{"formula": "amorphous indium gallium zinc oxide with an atomic ratio of In:Ga:Zn = 3:1:1", "case": "O atom (neighbours Ga at 1.83 Å (which has 4 O), Zn at 1.86 Å (4 O), In at 2.04 Å (5 O); 3.11 Å from the defect) at an O vacancy (charge 0; the missing O was bonded to 1 In and 3 Zn; nearest metals In at 1.2 Å, Zn at 2.0 Å, Zn at 2.4 Å, Zn at 2.8 Å and Zn at 3.3 Å)", "xc": "r²SCAN with half a core hole", "remark": "such values missed their lab check; a learned potential made the glass", "shift of the onset of the O K-edge absorption (relative to the same atom without the defect) [eV]": -0.30, "shift of the centroid of the O K-edge absorption (relative to the same atom without the defect) [eV]": 0.24}
{"formula": "amorphous In-Ga-Zn oxide (In:Ga:Zn = 1:3:2)", "case": "O atom (neighbours Ga at 1.92 Å (which has 4 O), Ga at 1.93 Å (4 O), In at 2.14 Å (5 O); 2.51 Å from the defect) at an O vacancy (charge +2; the missing O was bonded to 1 In and 3 Ga; nearest metals Ga at 2.2 Å, In at 2.3 Å, Ga at 2.5 Å, Ga at 2.6 Å and Ga at 3.0 Å)", "xc": "r²SCAN with half a core hole", "remark": "such values missed their lab check; a learned potential made the glass", "shift of the onset of the O K-edge absorption (relative to the same atom without the defect) [eV]": -0.44, "shift of the centroid of the O K-edge absorption (relative to the same atom without the defect) [eV]": -0.06}
{"formula": "amorphous indium gallium zinc oxide with an atomic ratio of In:Ga:Zn = 4:2:3", "case": "O atom (neighbours Zn at 2.00 Å (which has 5 O), In at 2.10 Å (4 O), In at 2.30 Å (5 O), In at 2.31 Å (5 O); 2.6 Å from the defect) at an O vacancy (charge 0; the missing O was bonded to 1 In, 1 Ga and 1 Zn; nearest metals Ga at 1.6 Å, Zn at 1.7 Å, In at 2.3 Å, In at 3.0 Å and Zn at 3.1 Å)", "xc": "r²SCAN with half a core hole", "remark": "such values missed their lab check; a learned potential made the glass", "shift of the onset of the O K-edge absorption (relative to the same atom without the defect) [eV]": -0.73, "shift of the centroid of the O K-edge absorption (relative to the same atom without the defect) [eV]": -0.25}
{"formula": "InGaZnO4 in the amorphous state", "case": "O atom (neighbours Ga at 1.94 Å (which has 5 O), In at 2.08 Å (6 O), Zn at 2.12 Å (5 O), In at 2.39 Å (6 O); 2.18 Å from the defect) at an O vacancy (charge +2; the missing O was bonded to 1 In and 3 Zn; nearest metals Zn at 2.0 Å, Zn at 2.1 Å, In at 2.3 Å, Zn at 2.6 Å and In at 3.2 Å)", "xc": "LAK with a full core hole on r²SCAN geometries", "remark": "such values missed their lab check; a learned potential made the glass", "shift of the onset of the O K-edge absorption (relative to the same atom without the defect) [eV]": 0.11, "shift of the centroid of the O K-edge absorption (relative to the same atom without the defect) [eV]": 0.14}
{"formula": "amorphous indium gallium zinc oxide with an atomic ratio of In:Ga:Zn = 10:1:1", "case": "O atom (neighbours Ga at 1.89 Å (which has 4 O), Zn at 2.17 Å (4 O), In at 2.18 Å (5 O), In at 2.32 Å (5 O); 2.42 Å from the defect) at an O vacancy (charge +2; the missing O was bonded to 2 In, 1 Ga and 1 Zn; nearest metals Zn at 1.9 Å, In at 2.3 Å, In at 2.5 Å, Ga at 2.5 Å and Ga at 3.6 Å)", "xc": "r²SCAN with half a core hole", "remark": "such values missed their lab check; a learned potential made the glass", "shift of the onset of the O K-edge absorption (relative to the same atom without the defect) [eV]": -0.03, "shift of the centroid of the O K-edge absorption (relative to the same atom without the defect) [eV]": -0.35}
{"formula": "amorphous oxide of In and Zn in the atomic ratio 1:3", "case": "O atom (of a hydroxyl; neighbours Zn at 2.02 Å (which has 4 O), In at 2.23 Å (6 O), In at 2.50 Å (6 O); H at 0.993 Å; 0.99 Å from the defect) at interstitial H (charge +1; as a hydroxyl; nearest metals Zn at 2.1 Å, Zn at 2.4 Å, In at 2.6 Å, In at 2.7 Å and Zn at 2.7 Å)", "xc": "LAK with a full core hole on r²SCAN geometries", "remark": "such values missed their lab check; a learned potential made the glass; includes a lasting rearrangement of the glass", "shift of the onset of the O K-edge absorption (relative to the same atom without the defect) [eV]": 1.26, "shift of the centroid of the O K-edge absorption (relative to the same atom without the defect) [eV]": 0.78}
{"formula": "amorphous In-Ga-Zn oxide (In:Ga:Zn = 1:3:6)", "case": "O atom (neighbours Ga at 1.86 Å (which has 4 O), Zn at 1.95 Å (4 O), Zn at 2.00 Å (3 O), Zn at 2.24 Å (4 O); 2.69 Å from the defect) at an O vacancy (charge 0; the missing O was bonded to 4 Zn; nearest metals Zn at 1.6 Å, Zn at 1.7 Å, Zn at 1.8 Å, Zn at 1.9 Å and Zn at 2.7 Å)", "xc": "LAK with a full core hole on r²SCAN geometries", "remark": "such values missed their lab check; a learned potential made the glass", "shift of the onset of the O K-edge absorption (relative to the same atom without the defect) [eV]": -0.38, "shift of the centroid of the O K-edge absorption (relative to the same atom without the defect) [eV]": 0.01}
{"formula": "amorphous indium gallium zinc oxide with an atomic ratio of In:Ga:Zn = 2:1:2", "case": "O atom (neighbours In at 2.03 Å (which has 4 O), In at 2.12 Å (5 O), In at 2.25 Å (5 O), In at 2.30 Å (6 O); 1.85 Å from the defect) at an O vacancy (charge +2; the missing O was bonded to 2 In and 1 Zn; nearest metals In at 2.3 Å, In at 2.4 Å, Zn at 2.8 Å, In at 2.8 Å and In at 3.1 Å)", "xc": "LAK with a full core hole on r²SCAN geometries", "remark": "such values missed their lab check; a learned potential made the glass", "shift of the onset of the O K-edge absorption (relative to the same atom without the defect) [eV]": 0.12, "shift of the centroid of the O K-edge absorption (relative to the same atom without the defect) [eV]": 0.05}
{"formula": "amorphous indium gallium zinc oxide with an atomic ratio of In:Ga:Zn = 1:1:2", "case": "O atom (neighbours Ga at 1.86 Å (which has 4 O), Zn at 1.99 Å (4 O), In at 2.17 Å (4 O), Zn at 2.21 Å (5 O); 3.74 Å from the defect) at an O vacancy (charge 0; the missing O was bonded to 2 In and 2 Zn; nearest metals Zn at 1.7 Å, In at 1.8 Å, In at 2.5 Å, Zn at 2.6 Å and Zn at 3.5 Å)", "xc": "LAK with a full core hole on r²SCAN geometries", "remark": "such values missed their lab check; a learned potential made the glass", "shift of the onset of the O K-edge absorption (relative to the same atom without the defect) [eV]": 0.35, "shift of the centroid of the O K-edge absorption (relative to the same atom without the defect) [eV]": -0.03}
{"formula": "amorphous In-Ga-Zn oxide (In:Ga:Zn = 3:1:2)", "case": "O atom (of a hydroxyl; neighbours In at 2.32 Å (which has 6 O), In at 2.34 Å (6 O), In at 2.36 Å (6 O); H at 0.972 Å; 0.97 Å from the defect) at interstitial H (charge +1; as a hydroxyl; nearest metals In at 2.6 Å, In at 2.6 Å, In at 2.7 Å, In at 3.1 Å and In at 3.3 Å)", "xc": "r²SCAN with half a core hole", "remark": "such values missed their lab check; a learned potential made the glass", "shift of the onset of the O K-edge absorption (relative to the same atom without the defect) [eV]": 2.50, "shift of the centroid of the O K-edge absorption (relative to the same atom without the defect) [eV]": 1.34}
{"formula": "Ga2O3 in the amorphous state", "case": "O atom (of a hydroxyl; neighbours Ga at 1.94 Å (which has 5 O), Ga at 1.97 Å (5 O); H at 0.968 Å; 0.97 Å from the defect) at interstitial H (charge +1; as a hydroxyl; nearest metals Ga at 2.4 Å, Ga at 2.5 Å, Ga at 3.0 Å, Ga at 3.3 Å and Ga at 3.4 Å)", "xc": "LAK with a full core hole on r²SCAN geometries", "remark": "such values missed their lab check; a learned potential made the glass", "shift of the onset of the O K-edge absorption (relative to the same atom without the defect) [eV]": 0.90, "shift of the centroid of the O K-edge absorption (relative to the same atom without the defect) [eV]": 0.26}
{"formula": "amorphous indium gallium zinc oxide with an atomic ratio of In:Ga:Zn = 2:1:1", "case": "O atom (neighbours Ga at 2.01 Å (which has 5 O), In at 2.03 Å (4 O), In at 2.27 Å (5 O), In at 2.27 Å (5 O); 2.59 Å from the defect) at an O vacancy (charge 0; the missing O was bonded to 4 In; nearest metals In at 1.7 Å, In at 1.9 Å, In at 2.4 Å, In at 2.7 Å and In at 3.6 Å)", "xc": "r²SCAN with half a core hole", "remark": "such values missed their lab check; a learned potential made the glass", "shift of the onset of the O K-edge absorption (relative to the same atom without the defect) [eV]": -0.45, "shift of the centroid of the O K-edge absorption (relative to the same atom without the defect) [eV]": -0.36}
{"formula": "amorphous oxide of In and Ga in the atomic ratio 3:1", "case": "O atom (neighbours Ga at 1.91 Å (which has 5 O), Ga at 1.93 Å (5 O), In at 2.13 Å (5 O); 3.03 Å from the defect) at an O vacancy (charge 0; the missing O was bonded to 1 In and 2 Ga; nearest metals Ga at 2.0 Å, In at 2.0 Å, Ga at 2.7 Å, Ga at 3.2 Å and In at 3.5 Å)", "xc": "LAK with a full core hole on r²SCAN geometries", "remark": "such values missed their lab check; a learned potential made the glass", "shift of the onset of the O K-edge absorption (relative to the same atom without the defect) [eV]": 0.24, "shift of the centroid of the O K-edge absorption (relative to the same atom without the defect) [eV]": 0.05}
{"formula": "In2O3 in the amorphous state", "case": "O atom (neighbours In at 2.13 Å (which has 6 O), In at 2.15 Å (5 O), In at 2.18 Å (6 O), In at 2.43 Å (5 O); 3.04 Å from the defect) at an O vacancy (charge +2; the missing O was bonded to 3 In; nearest metals In at 2.1 Å, In at 2.5 Å, In at 3.3 Å, In at 3.4 Å and In at 3.5 Å)", "xc": "r²SCAN with a full core hole", "remark": "such values missed their lab check; a learned potential made the glass; includes a lasting rearrangement of the glass", "shift of the onset of the O K-edge absorption (relative to the same atom without the defect) [eV]": -0.58, "shift of the centroid of the O K-edge absorption (relative to the same atom without the defect) [eV]": -0.01}
{"formula": "amorphous indium gallium zinc oxide with an atomic ratio of In:Ga:Zn = 5:1:6", "case": "O atom (neighbours Ga at 1.85 Å (which has 4 O), Zn at 2.03 Å (4 O), In at 2.13 Å (5 O); 3.26 Å from the defect) at an O vacancy (charge +2; the missing O was bonded to 3 In; nearest metals In at 2.3 Å, In at 2.5 Å, In at 3.0 Å, In at 3.2 Å and In at 3.3 Å)", "xc": "r²SCAN with a full core hole", "remark": "such values missed their lab check; a learned potential made the glass; includes a lasting rearrangement of the glass", "shift of the onset of the O K-edge absorption (relative to the same atom without the defect) [eV]": -0.57, "shift of the centroid of the O K-edge absorption (relative to the same atom without the defect) [eV]": 0.20}
{"formula": "amorphous indium gallium zinc oxide with an atomic ratio of In:Ga:Zn = 1:2:1", "case": "O atom (of a hydroxyl; neighbours Zn at 2.03 Å (which has 4 O), In at 2.14 Å (6 O), In at 2.44 Å (6 O); H at 0.973 Å; 0.97 Å from the defect) at interstitial H (charge +1; as a hydroxyl; nearest metals Zn at 2.4 Å, In at 2.6 Å, In at 2.6 Å, Ga at 2.9 Å and Ga at 3.0 Å)", "xc": "r²SCAN with half a core hole", "remark": "such values missed their lab check; a learned potential made the glass", "shift of the onset of the O K-edge absorption (relative to the same atom without the defect) [eV]": 1.61, "shift of the centroid of the O K-edge absorption (relative to the same atom without the defect) [eV]": 1.15}
{"formula": "amorphous indium gallium zinc oxide with an atomic ratio of In:Ga:Zn = 1:1:4", "case": "O atom (neighbours Ga at 1.87 Å (which has 4 O), Zn at 1.95 Å (4 O), Zn at 2.03 Å (5 O), Zn at 2.20 Å (5 O); 3.74 Å from the defect) at an O vacancy (charge +2; the missing O was bonded to 1 In, 1 Ga and 1 Zn; nearest metals Ga at 1.9 Å, In at 2.1 Å, Zn at 2.3 Å, Zn at 3.2 Å and Zn at 3.3 Å)", "xc": "r²SCAN with a full core hole", "remark": "such values missed their lab check; a learned potential made the glass; includes a lasting rearrangement of the glass", "shift of the onset of the O K-edge absorption (relative to the same atom without the defect) [eV]": 0.48, "shift of the centroid of the O K-edge absorption (relative to the same atom without the defect) [eV]": -0.26}
{"formula": "amorphous indium gallium zinc oxide with an atomic ratio of In:Ga:Zn = 5:1:3", "case": "O atom (neighbours Ga at 1.86 Å (which has 4 O), In at 2.10 Å (5 O), In at 2.27 Å (6 O); 2.73 Å from the defect) at an O vacancy (charge +2; the missing O was bonded to 1 In, 1 Ga and 2 Zn; nearest metals Zn at 2.0 Å, Zn at 2.3 Å, In at 2.6 Å, Ga at 2.9 Å and Ga at 3.2 Å)", "xc": "LAK with a full core hole on r²SCAN geometries", "remark": "such values missed their lab check; a learned potential made the glass; includes a lasting rearrangement of the glass", "shift of the onset of the O K-edge absorption (relative to the same atom without the defect) [eV]": -0.60, "shift of the centroid of the O K-edge absorption (relative to the same atom without the defect) [eV]": -0.20}
{"formula": "amorphous oxide of In and Ga in the atomic ratio 1:1", "case": "O atom (of a hydroxyl; neighbours Ga at 1.90 Å (which has 4 O), In at 2.28 Å (6 O), In at 2.56 Å (7 O); H at 0.979 Å; 0.98 Å from the defect) at interstitial H (charge +1; as a hydroxyl; nearest metals Ga at 2.4 Å, In at 2.7 Å, Ga at 3.0 Å, Ga at 3.0 Å and In at 3.1 Å)", "xc": "LAK with a full core hole on r²SCAN geometries", "remark": "such values missed their lab check; a learned potential made the glass", "shift of the onset of the O K-edge absorption (relative to the same atom without the defect) [eV]": 1.86, "shift of the centroid of the O K-edge absorption (relative to the same atom without the defect) [eV]": 1.25}